Simulation summary

With HSE06, we obtain for S-doped wurtzite Zn0.67Mg0.33O (4.17% anion substitution) (σ = 0, monodomain, single SQS configuration, Zn32Mg16O46S2) (remark: not checked against measurements) an e33 piezoelectric coefficient of 1.31 C/m2, an e31 piezoelectric coefficient of -0.57 C/m2, an e15 piezoelectric coefficient of -0.41 C/m2 and a thin-film piezoelectric stress constant e31,f (clamped) of -1.22 C/m2.
With r2SCAN, we obtain for polar orthorhombic HfO2 (space group Pca2_1) with 6.25% of the cations replaced by Al and 6.25% by Ta (zero external stress, one Hf28Al2Ta2O64 SQS supercell, one domain, index 1 for the long axis and 3 for the polar axis, pointing along P relative to fluorite) (remark: not checked against measurements) an e33 piezoelectric coefficient of -1.58 C/m2, an e31 piezoelectric coefficient of -2.89 C/m2, an e32 piezoelectric coefficient of -1.73 C/m2, an e15 piezoelectric coefficient of -0.54 C/m2 and an e24 piezoelectric coefficient of 0.67 C/m2.
Calculations on wurtzite Ga0.75Sc0.25N with In on 4.17% of the cation sites (stress-free, one quasi-random Ga34Sc12In2N48 cell, single domain) with LDA (remark: not checked against measurements) yield an e33 piezoelectric coefficient of 1.58 C/m2, an e31 piezoelectric coefficient of -0.56 C/m2, an e15 piezoelectric coefficient of -0.30 C/m2 and a thin-film piezoelectric stress constant e31,f (clamped) of -1.30 C/m2.
With LDA, we obtain for polar orthorhombic (Pca21) ZrO2 with Sc on 6.25% of the cation sites and Mo on 3.12% of the cation sites (stress-free, one quasi-random Zr29Sc2MoO64 cell, single domain, axis 1 the long one and 3 along the polarization as counted from fluorite) (remark: not checked against measurements) an e33 piezoelectric coefficient of -1.89 C/m2, an e31 piezoelectric coefficient of -1.57 C/m2, an e32 piezoelectric coefficient of -1.86 C/m2, an e15 piezoelectric coefficient of -0.24 C/m2 and an e24 piezoelectric coefficient of 0.80 C/m2.
Calculations on AlN (wurtzite), Dy content 8.33% of cation sites (σ = 0, monodomain, single SQS configuration, Al44Dy4N48) with LDA (remark: not checked against measurements) yield an e33 piezoelectric coefficient of 1.81 C/m2, an e31 piezoelectric coefficient of -0.71 C/m2, an e15 piezoelectric coefficient of -0.37 C/m2 and a thin-film piezoelectric stress constant e31,f (clamped) of -1.40 C/m2.
Calculations on polar orthorhombic (Pca21) ZrO2 with Y on 12.5% of the cation sites and compensating vacancies on 3.12% of the O sites, with the dopants clustered on neighbouring sites (stress-free, Zr28Y4O62 cell, single domain, axis 1 the long one and 3 along the polarization as counted from fluorite) with HSE06 (remark: not checked against measurements; the polar phase is strongly distorted) yield an e33 piezoelectric coefficient of 0.00 C/m2, an e31 piezoelectric coefficient of -0.68 C/m2, an e32 piezoelectric coefficient of -0.97 C/m2, an e15 piezoelectric coefficient of 0.09 C/m2 and an e24 piezoelectric coefficient of 0.80 C/m2.
With r2SCAN+rVV10, we obtain for polar orthorhombic (Pca21) ZrO2 with Mg on 3.12% of the cation sites and compensating vacancies on 1.56% of the O sites ((111) film at -2% biaxial strain, one quasi-random Zr31MgO63 cell, single domain, axis 1 the long one and 3 along the polarization as counted from fluorite) (remark: not checked against measurements) an e33 piezoelectric coefficient of -2.06 C/m2, an e31 piezoelectric coefficient of -1.15 C/m2, an e32 piezoelectric coefficient of -2.00 C/m2, an e15 piezoelectric coefficient of -0.18 C/m2 and an e24 piezoelectric coefficient of 0.73 C/m2.
With r2SCAN+rVV10, we obtain for Sc-substituted wurtzite ZnO (cation-site fraction 4.17%) with compensating cation vacancies (cation-site fraction 2.08%) (σ = 0, monodomain, single SQS configuration, Zn45Sc2O48) (remark: not checked against measurements; functionals disagree widely) an e33 piezoelectric coefficient of 2.04 C/m2.
With r2SCAN, we obtain for Sr-substituted polar orthorhombic ZrO2 with Sr on 6.25% of cation sites and 3.12% of the O sites vacant to compensate it (single-domain (001) epitaxial film at -2% in-plane biaxial strain, single Zr30Sr2O62 SQS, 1 ∥ long axis, 3 ∥ polarization defined relative to the fluorite phase) (remark: not checked against measurements; functionals disagree widely) an e33 piezoelectric coefficient of -0.84 C/m2.
Calculations on polar orthorhombic ZrO2 (space group Pca2_1) with 12.5% of the cations replaced by Lu and 12.5% by Nb (zero external stress, one Zr24Lu4Nb4O64 SQS supercell, one domain, index 1 for the long axis and 3 for the polar axis, pointing along P relative to fluorite) with HSE06 (remark: not checked against measurements) yield an e33 piezoelectric coefficient of -1.77 C/m2, an e31 piezoelectric coefficient of -3.00 C/m2, an e32 piezoelectric coefficient of -2.21 C/m2, an e15 piezoelectric coefficient of -0.48 C/m2 and an e24 piezoelectric coefficient of 0.69 C/m2.
Calculations on AlN (wurtzite), Lu content 16.7% of cation sites ((0001) film, εxx = εyy = +1%, single SQS cell (Al40Lu8N48), single ferroelectric domain) with r2SCAN+rVV10 (remark: not checked against measurements) yield an e33 piezoelectric coefficient of 2.09 C/m2, an e31 piezoelectric coefficient of -0.66 C/m2, an e15 piezoelectric coefficient of -0.25 C/m2 and a thin-film piezoelectric stress constant e31,f (clamped) of -1.59 C/m2.
Calculations on wurtzite-type AlN with zinc substituted on 4.17% and tantalum on 2.08% of the cation sites (σ = 0, monodomain, single SQS configuration, Al45Zn2TaN48) with r2SCAN (remark: not checked against measurements) yield an e33 piezoelectric coefficient of 1.50 C/m2, an e31 piezoelectric coefficient of -0.57 C/m2, an e15 piezoelectric coefficient of -0.30 C/m2 and a thin-film piezoelectric stress constant e31,f (clamped) of -1.02 C/m2.